Computed values

## Ga6AlP2As5 (R3m), +1% [0001] uniaxial strain
SevenNet-0 (machine-learned potential) results
energy relative to the unstrained cell: 0.629 meV/atom
uniaxial stress, positive in tension: 0.892 GPa